Simulation summary

InAl3N3Sb (P3m1) by SevenNet-0 (machine-learned potential) (remark: doubtful: it includes the strain energy of another functional's geometry) -> ΔHf -0.87 eV per atom
Ge1 Mg2 Rh4 Zr1 (P4/mmm) by r²SCAN -> ΔHf -0.76 eV per atom
Al3 Co1 Cu3 (R3m) by PET-OMat-S (machine-learned potential) -> ΔHf -0.14 eV per atom
B1 Nb1 Se1 (R-3m) by rVV10 -> ΔHf -0.76 eV per atom
Sc2 Si1 Zn3 (Fmmm) by HSE06 -> ΔHf -0.48 eV per atom
Cs1 I3 K2 (P-3m1) by PET-MAD-S 1.6+D3(BJ) (machine-learned potential) -> ΔHf -1.94 eV per atom
ordered PbS0.2Se0.2Te0.6 (R3m) by SCAN (remark: doubtful: it includes the strain energy of another functional's geometry) -> ΔHf -0.28 eV per atom
Ag1 Cu1 Pd1 Se4 (Imma) by MACE-MPA-0 (machine-learned potential) (remark: doubtful: it relaxed to a cell whose proportions differ from the given one's by over 8%) -> ΔHf -0.13 eV per atom
S5 Te1 Zn6 (P31m) by HSE06 (remark: doubtful: it includes the strain energy of another functional's geometry) -> ΔHf -0.85 eV per atom
ordered In2P0.5Sb0.5Bi (I-4) by BLYP+D3 (remark: doubtful: it includes the strain energy of another functional's geometry) -> ΔHf -0.18 eV per atom
Ni6 Pt1 W1 (P4/mmm) by PBEsol -> ΔHf -0.10 eV per atom
PbReF6 (R-3) by HSE06 (remark: doubtful: it includes the strain energy of another functional's geometry) -> ΔHf -2.31 eV per atom